{"compound": "hydroxylated α-Al2O3(0001), with 15.3 bridging OH per nm²", "system": "band of the bend of CH bonded to two C (mixed with the C-C stretch of CH bonded to two C; bend of OH bonded to two Al and Hf; the 2nd highest in wavenumber of 7 such; one mode per cell) at the reacting site after the step O-H* + Hf(MeCp)2Me(OMe) → O-Hf(MeCp)2(OMe)* + CH4, 1.4 nm² cell", "method": "DFT-PBEsol", "remark": "such values missed their lab check in r2SCAN+rVV10; the product may have lower forms", "harmonic wavenumber [cm-1]": 1110}